Simulation summary

With r2SCAN+rVV10, we obtain for YMoSe3 (P-1, #2) a formation energy from the elements of -1.3 eV/atom. Calculations on TlInSiF6 (Fm-3m, #225) with r2SCAN+rVV10 yield a K0 of 28 GPa. With r²SCAN, we obtain for Sr2WO4S (Pbcm, #57) a volumetric mass density of 5.00 g/cm3, a decomposition energy (negative if stable) of 159 meV per atom and a cohesion energy of 5.86 eV/atom. With r²SCAN, we obtain for AgScMoO5 (P21/c, #14) a volumetric mass density of 4.96 g/cm3, a decomposition energy (negative if stable) of 94 meV per atom and a cohesion energy of 5.58 eV/atom. Calculations on the KFe4N4(120) surface (I4/m, #87) with r²SCAN yield a vacuum work function of 3.0 eV. When Ni2P2O7 (β, C2/m) is measured, the density is 4.1698 g/cm³ (single crystal, 853 K, X-ray density, high-temperature Weissenberg X-ray). With r2SCAN+U, we obtain for dinickel diphosphate (Cc, #9) a volumetric mass density of 4.12 g/cm3 and a decomposition energy (negative if stable) of 26 meV per atom. With GGA-PBEsol, we obtain for CaCeBiAuO6 (P2/m, #10) a volumetric mass density of 8.00 g/cm3 and a decomposition energy (negative if stable) of 47 meV per atom. Calculations on BeInAl2SiN5 (P21) with HSE yield a net magnetization of 0.0 μB per atom. With r²SCAN, we obtain for Mo2SiO6 (P21, #4) (remark: the magnetic order is undecided) a net magnetization of 0.0 μB per atom. Calculations on the Be5Te3Se2(100) surface (I-4m2, #119) with r²SCAN yield a γ_surf of 0.4 J m⁻². With r²SCAN, we obtain for Ca2LuY2Co5C5 (P-4m2, #115) a G-modulus of 60 GPa and a Young's modulus E of 154 GPa. Calculations on Rh2Se3 (R-3c, #167) with r2SCAN+rVV10 yield a K0 of 134 GPa.